DFT results

According to B3LYP-D4/C-PCM, the sixth transition state in the aqueous cleavage of the Ge-O bond of GeF3-OSi(OH)3 (a cluster model of a silicate of Ge) by OH⁻ (3 further explicit waters, etchant at 1 mol/L, associative path; at this point: Ge-O breaks) has a Ge–O distance to the leaving group of 2.788 Å and a magnitude of the unstable-mode frequency of 56 cm⁻¹.
At the B3LYP-D4/C-PCM level, the third intermediate in the aqueous cleavage of the Ge-O bond of Ge(OGeH3)2(OH)-OGeH3 (a cluster model of GeO2) by acid hydrolysis with H3O⁺ (3 further explicit waters, etchant at 1 mol/L, associative path; at this point: adduct) shows a Ge–O distance to the leaving group of 1.782 Å.
According to B3LYP-D4/C-PCM, the second intermediate in the aqueous cleavage of the Ge-O bond of Ge(OH)F2-OSiH3 (a cluster model of SiGe's oxide) by F⁻ (3 further explicit waters, etchant at 1 mol/L, associative path; at this point: adduct) has a Ge–O distance to the leaving group of 1.791 Å.
According to B3LYP-D4/C-PCM, the third transition state in the aqueous cleavage of the Ge-O bond of Ge(OH)-OGeOH (a cluster model of GeO) by HF2⁻ (3 further explicit waters, etchant at 1 mol/L, associative path; at this point: 2 Ge-O bonds form and Ge-O breaks) has a Ge–O distance to the leaving group of 3.556 Å and a magnitude of the unstable-mode frequency of 55 cm⁻¹.